{"formula": "Mo(110)-(2×1) with 0.5 ML of O in threefold hollow sites", "case": "surface Mo atom (bonded to O and 10 Mo, and to F of the adsorbate; 1.1 Å below the adsorbate-free surface's top heavy atom; one of 4 alike) beside the adsorbed product of the step WF6 → WF5* + F*, adsorbate coverage of 0.89 per nm²", "xc": "r2SCAN on r2SCAN+rVV10 geometries", "remark": "the product may have lower forms", "Bader charge on Mo in the ground state [e]": 0.53, "Bader atomic charge q(Mo) in the core-hole final state, hole charge counted [e]": 0.10, "CLS_max − CLS_min for Mo 3d5/2 over like atoms (initial state) [eV]": 0.33}